Calculated properties

rev-vdW-DF2 gives interstitial H at the coincidence interface of tetragonal MoSi2(110) with two sheets of graphene (one solute atom per 0.71 nm², matched at 4:13 surface cells, rotated by 13.9°, graphene strained by 2.1% and 1.8%) (remark: not checked against measurements; an idealized interface, with no sites tried inside the graphene) a segregation energy at the most stable site, relative to an interstitial site in bulk MoSi₂ (negative = favourable) of -1.23 eV.

RPBE gives interstitial hydrogen at the coincidence interface joining the (110) face of tetragonal MoSi₂ to the nitrogen-terminated (0001) face of TaN in the WC structure (one solute per 0.71 nm² of interface, lattice-matched at 4:9 surface cells with a 0.1° twist, mismatch strain of 2.8% and 2.5% taken up by TaN) (remark: not checked against measurements; an idealized interface, with no sites tried inside the TaN) a segregation energy at the most stable site, relative to an interstitial site in bulk MoSi₂ (negative = favourable) of -1.74 eV.

RPBE gives C_i at the t-MoSi₂(110)/3C-SiC(111) CSL interface (Si-terminated SiC) (one solute per 0.71 nm² of interface, lattice-matched at 4:9 surface cells with a 0.1° twist, mismatch strain of -2% and -2.3% taken up by SiC) (remark: not checked against measurements; an idealized interface, with no sites tried inside the SiC) a segregation energy at the most stable site, relative to an interstitial site in bulk MoSi₂ (negative = favourable) of -4.17 eV.

r2SCAN predicts that interstitially dissolved F at the (114)[11̄0] symmetric tilt boundary in C11b MoSi₂ (best interstitial site found, one segregated atom per 0.81 nm² of boundary plane) (remark: not checked against measurements) has a ΔE_seg (bulk interstitial reference in MoSi₂, negative = segregation favored) of -3.43 eV.

PBEsol predicts that interstitial F at the coincidence interface of tetragonal MoSi2(110) with β-Si3N4(0001) (one solute per 0.53 nm² of interface, lattice-matched at 3:1 surface cells with a 29.9° twist, mismatch strain of 3.1% and 2.8% taken up by Si₃N₄) (remark: not checked against measurements; an idealized interface, with no sites tried inside the Si3N4) has a segregation energy at the most stable site, relative to an interstitial site in bulk MoSi₂ (negative = favourable) of -4.87 eV.